{"compound": "2H-MoTe2", "space_group": "P63/mmc", "system": "+2% uniaxial strain along [0001]", "method": "TASK", "theoretical E_g [eV]": 1.16, "experiment": "unstrained MoTe2 (2H, P63/mmc): band gap = 1.0 eV (indirect, bulk)"}
{"compound": "indium niobate (InNbO4)", "space_group": "P2/c, No. 13", "system": "+3% shear strain between [100] and [010]", "method": "PBEsol", "theoretical E_g [eV]": 3.23}
{"compound": "InGeTe", "space_group": "R-3m", "method": "rVV10", "wavenumber of the lowest-lying optical phonon at the Brillouin zone centre (negative if imaginary) [cm^-1]": 30.34}
{"compound": "Ge2SSeTe2", "space_group": "P3m1, No. 156", "method": "rVV10", "near-Fermi-level density of states (DOS, window half-width ≈ 0.2 eV) [states/eV per atom]": 0.735}
{"compound": "CsNa2SbSe2S2", "space_group": "Fmm2, No. 42", "method": "PBEsol", "low-frequency dielectric constant": 8.5}
{"compound": "iridium palladium oxide IrPdO4", "space_group": "Cmmm, No. 65", "system": "+1.5% biaxial strain in the (001) plane", "method": "r²SCAN", "lattice parameter along the a axis [Å]": 6.455, "lattice parameter b [Å]": 6.471, "unit-cell parameter c [Å]": 3.150, "D_calc [g/cm3]": 9.153, "nearest-neighbor distance averaged over all atoms [Å]": 1.962, "distance from palladium to the closest atom in its first coordination shell [Å]": 2.013}
{"compound": "Sn2HfSiO8", "space_group": "C2/m", "method": "PBEsol", "remark": "without LO-TO splitting", "maximum zone-center phonon frequency (no LO-TO splitting) [cm^-1]": 782}
{"compound": "intermetallic AgIn2", "space_group": "P6_3/mmc, No. 194", "method": "optB88-vdW", "formation energy from the elements [eV per atom]": 0.04}